Simulation summary

PET-OMat-S (machine-learned potential) gives CdHgZnTe3 in Cm, #8 (ordered Cm structure with 57% unlike-atom pairs) a formation energy from the elements of -0.36 eV per atom.
revTPSS gives Cd2LaSbO6 in R-3, #148 (remark: doubtful: it includes the strain energy of another functional's geometry) a formation energy from the elements of -1.83 eV per atom.
MACE-MPA-0 (machine-learned potential) gives MnFe2 in C2/m (remark: doubtful) a formation energy from the elements of 0.07 eV per atom.
PBEsol gives GeTi2O6 in C222, #21 (remark: doubtful: it includes the strain energy of another functional's geometry) a formation energy from the elements of -2.59 eV per atom.
PBE predicts that DyMn2C2 in Fddd has a formation energy from the elements of -0.29 eV per atom.
LDA predicts that a two-dimensional crystal of TiSSe (remark: doubtful: it includes the strain energy of another functional's geometry) has a formation energy from the elements of -1.24 eV per atom.
PBEsol gives HfMoS3 in P2_1/m, #11 a formation energy from the elements of -1.24 eV per atom.
PBE predicts that Sn3GeO8 in I-42m, #121 has a formation energy from the elements of -1.50 eV per atom.
PBE+U gives FeB2O4 in C2/c a formation energy from the elements of -2.46 eV per atom.
PET-OMat-S+D3(BJ) (machine-learned potential) gives CdZnS2 in R3m, #160 a formation energy from the elements of -0.75 eV per atom.
SevenNet-l3i5 (machine-learned potential) gives TiIr3O8 in C2/m, #12 a formation energy from the elements of -1.31 eV per atom.
r2SCAN gives Ca4CBr4 in I4/mmm, #139 a formation energy from the elements of -1.55 eV per atom.